Crystal & System & Theory & Net spin on all the C atoms [electrons] & Net spin on all the Mg atoms [electrons] & Net spin on all the Si atoms [electrons] & Net spin on all the V atoms [electrons] \\
\hline
4H-SiC & defect pair of vanadium incorporated on the Si sublattice and Mg incorporated on the Si sublattice, 4H polytype, charge state -2, S = 1/2, both on quasi-cubic Si sites, approximately C1 symmetry & PBEsol on HSE06 geometries & -0.01 & 0.00 & 0.11 & 0.91 \\